Formula & Case & Functional & Remark & Base-10 logarithm of the per-site rate (s⁻¹, per free site) of barrier crossing from the gas at 1 Torr and 400 °C & Base-10 logarithm of the per-site rate (s⁻¹, per free site) of barrier crossing from the gas at 1 Torr and 550 °C & Base-10 logarithm of the per-site rate (s⁻¹, per free site) of barrier crossing from the gas at 1 Torr and 700 °C & log10 of the rate constant in s⁻¹ from the adsorbed state at 400 °C & log10 of the rate constant in s⁻¹ from the adsorbed state at 550 °C & log10 of the rate constant in s⁻¹ from the adsorbed state at 700 °C \\
\hline
clean GaAs(110) surface & reaction PH3(g) → PH2* + H* (dissociative adsorption; PH2 goes to the Ga atom and H to the N atom) at two bonded surface atoms (bare Ga and bare N), 1.35 nm² slab cell & transition-state theory on r2SCAN+rVV10 & this method missed its lab check on barriers & 1.4 & 1.7 & 1.9 & 5.9 & 7.1 & 8.0 \\